Q: What does transition-state theory on rev-vdW-DF2//r2SCAN+rVV10 give for the reaction O-H* + MoCp2H2 → O-MoH2(C5H5)* + CpH (MoCp2H2 = bis(cyclopentadienyl)dihydridomolybdenum) at a full inhibitor layer of (dimethylamino)trimethylsilane (bound by SiMe3(NMe2) + H* → SiC3H9* + C2H7N; 2.7 per nm²) on amorphous Al2O3 with 7.2×10¹⁴ OH/cm² (A = 1.11 nm², P = 10 Pa) (remark: not checked against measurements; from a constrained structure, not a true saddle; one patch of a glass that a learned potential made; the final products' energy is unknown; the slab has a lower form; with estimated vibrations)?
A: The log10 of the net rate per site in s⁻¹, ignoring competing reactions (150 °C) is -47.2, the log10 of the net rate per site in s⁻¹, ignoring competing reactions (250 °C) is -38.3 and the log10 of the net rate per site in s⁻¹, ignoring competing reactions (350 °C) is -32.3.

Task: estimate the transition-state theory on ωB97M-V//r2SCAN+rVV10 result for the reaction O-H* + Ta(NtBu)(NMe2)3 → O-Ta(NtBu)(NMe2)2* + HNMe2 (Ta(NtBu)(NMe2)3 = (tert-butylimido)tris(dimethylamido)tantalum) on amorphous SiO2 with 4.1 OH per nm² (1.45 nm² cell, gas at 10 Pa) (remark: r2SCAN+rVV10 missed its lab check on sticking probabilities; a lower path may exist; one patch of a glass that a learned potential made; the saddle may be that of another motion; the slab has a lower form).
Answer: log10 of the net rate per site in s⁻¹, ignoring competing reactions (150 °C) 4.1, log10 of the net rate per site in s⁻¹, ignoring competing reactions (250 °C) 4.1, log10 of the net rate per site in s⁻¹, ignoring competing reactions (350 °C) 4.0 and log10 of the net rate per site in s⁻¹, ignoring competing reactions (450 °C) 3.5

Task: estimate the transition-state theory on optB88-vdW//r2SCAN+rVV10 result for the reaction [CH3S]* + Ru(tmm)(CO)3 → [CH3S]Ru(tmm)(CO)2* + CO (Ru(tmm)(CO)3 = tricarbonyl(trimethylenemethane)ruthenium) at a full inhibitor layer of methanethiol (bound by MeSH → CH3S* + ½ H2; 6.2 per nm²) on TiN (100), bare (A = 1.78 nm², P = 10 Pa) (remark: not checked against measurements; an unconfirmed saddle; its electronic state is in doubt; with estimated vibrations).
Answer: log10 of the net rate per site in s⁻¹, ignoring competing reactions (150 °C) -17.6, log10 of the net rate per site in s⁻¹, ignoring competing reactions (250 °C) -14.7 and log10 of the net rate per site in s⁻¹, ignoring competing reactions (350 °C) -12.7

Task: estimate the transition-state theory on optB88-vdW//r2SCAN+rVV10 result for the reaction O-H* + Hf(NMe2)4 → O-Hf(NMe2)3* + HNMe2 (Hf(NMe2)4 = tetrakis(dimethylamido)hafnium) at a full inhibitor layer of acetylacetone (enol) (bound by Hacac + OH* → C5H7O2* + H2O; 2.8 per nm²) on Cu2O(100) surface bearing 5.6 bridging OH groups per nm², representing the native oxide of copper (A = 1.43 nm², P = 10 Pa) (remark: not checked against measurements; with estimated vibrations).
Answer: log10 of the net rate per site in s⁻¹, ignoring competing reactions (150 °C) -25.7, log10 of the net rate per site in s⁻¹, ignoring competing reactions (250 °C) -21.8 and log10 of the net rate per site in s⁻¹, ignoring competing reactions (350 °C) -19.2

Task: estimate the transition-state theory on rev-vdW-DF2//r2SCAN+rVV10 result for the reaction [C2H3O2]* + Mo(C6H6)2 → [C2H3O2]Mo(C6H6)* + C6H6 at a full inhibitor layer of acetic acid (bound by AcOH + NH2* → C2H3O2* + NH3; 4.3 per nm²) on a-Si3N4 slab terminated by NH2 (4.3 nm⁻²) and NH (4.3 nm⁻²) (A = 1.16 nm², P = 10 Pa) (remark: not checked against measurements; a structure isn't fully relaxed; from a constrained structure, not a true saddle; its edge-sharing tetrahedra may be unusually reactive; one patch of a glass that a learned potential made; the product can fall back, so it assumes a further step that takes 1 s; the slab has a lower form; the true top may be higher; with estimated vibrations).
Answer: log10 of the net rate per site in s⁻¹, ignoring competing reactions (150 °C) -13.3, log10 of the net rate per site in s⁻¹, ignoring competing reactions (250 °C) -10.2 and log10 of the net rate per site in s⁻¹, ignoring competing reactions (350 °C) -8.0

Task: estimate the transition-state theory on optB88-vdW//r2SCAN+rVV10 result for the reaction Hf(OtBu)4 → Hf(OtBu)3* + OtBu* (Hf(OtBu)4 = tetrakis(tert-butoxo)hafnium) at a full inhibitor layer of acetylacetone (enol) (bound by Hacac → C5H7O2* + ½ H2; 2.5 per nm²), less one molecule per cell, on clean (0001) facet of Ru (A = 1.57 nm², P = 10 Pa) (remark: not checked against measurements; from a constrained structure, not a true saddle; the product can fall back, so it assumes a further step that takes 1 s; with estimated vibrations).
Answer: log10 of the net rate per site in s⁻¹, ignoring competing reactions (150 °C) -9.2, log10 of the net rate per site in s⁻¹, ignoring competing reactions (250 °C) -10.5 and log10 of the net rate per site in s⁻¹, ignoring competing reactions (350 °C) -11.7

Q: What does transition-state theory on r2SCAN+rVV10 give for the reaction benzotriazole → C6H4N3* + H* (by N-H scission) on clean (111) facet of Cu (A = 0.88 nm², P = 10 Pa) (remark: this method missed its lab check on sticking probabilities; assumes that the H is carried off)?
A: The log10 of the net rate per site in s⁻¹, ignoring competing reactions (150 °C) is 4.3, the log10 of the net rate per site in s⁻¹, ignoring competing reactions (250 °C) is 3.9, the log10 of the net rate per site in s⁻¹, ignoring competing reactions (350 °C) is 3.3 and the log10 of the net rate per site in s⁻¹, ignoring competing reactions (450 °C) is 2.9.

Task: estimate the transition-state theory on HSE06-D3(BJ)//r2SCAN+rVV10 result for the reaction Hf(NEtMe)4 → HfC12H32N4(H)* (in which the surface's O-H bond parts, with what it took from the surface in brackets; Hf(NEtMe)4 = tetrakis(ethylmethylamido)hafnium) at a full inhibitor layer of acetylacetone (enol) (bound by Hacac + OH* → C5H7O2* + H2O; 3.3 per nm²), less one molecule per cell, on amorphous HfO2 with 6.7×10¹⁴ OH/cm² (A = 1.19 nm², P = 10 Pa) (remark: not checked against measurements; a product has no bond to the surface, and might desorb; crowded by its periodic images; one patch of a glass that a learned potential made; the product can fall back, so it assumes a further step that takes 1 s; with estimated vibrations).
Answer: log10 of the net rate per site in s⁻¹, ignoring competing reactions (150 °C) -21.9, log10 of the net rate per site in s⁻¹, ignoring competing reactions (250 °C) -21.6 and log10 of the net rate per site in s⁻¹, ignoring competing reactions (350 °C) -21.4

Q: What does transition-state theory on rev-vdW-DF2//r2SCAN+rVV10 give for the reaction [C5H14NSi]* + HfCp(OMe)3 → OMe* + [C5H14NSi]Hf(C5H5)(OMe)2* (HfCp(OMe)3 = (cyclopentadienyl)trimethoxohafnium) at a full inhibitor layer of (dimethylamino)trimethylsilane (bound by SiMe3(NMe2) → SiC5H14N* + ½ H2; 2.0 per nm²) on clean (110) facet of W (A = 1.48 nm², P = 10 Pa) (remark: not checked against measurements; the product can fall back, so it assumes a further step that takes 1 s; with estimated vibrations)?
A: The log10 of the net rate per site in s⁻¹, ignoring competing reactions (150 °C) is -29.5, the log10 of the net rate per site in s⁻¹, ignoring competing reactions (250 °C) is -27.4 and the log10 of the net rate per site in s⁻¹, ignoring competing reactions (350 °C) is -26.1.

Task: estimate the transition-state theory on optB88-vdW//r2SCAN+rVV10 result for the reaction MoCl5 → MoCl4* + Cl* at a full inhibitor layer of acetylacetone (enol) (bound by Hacac → C5H7O2* + ½ H2; 3.3 per nm²) on clean (110) facet of Mo (A = 1.54 nm², P = 10 Pa) (remark: not checked against measurements; a product has no bond to the surface, and might desorb; each molecule is taken to wait as the bound ion; from a constrained structure, not a true saddle; the adsorbed precursor is ionized, so this holds only at about one per cell; the product can fall back, so it assumes a further step that takes 1 s; the top may be a constrained point on the way into the layer; with estimated vibrations).
Answer: log10 of the net rate per site in s⁻¹, ignoring competing reactions (250 °C) -6.7, log10 of the net rate per site in s⁻¹, ignoring competing reactions (400 °C) -6.6 and log10 of the net rate per site in s⁻¹, ignoring competing reactions (550 °C) -7.9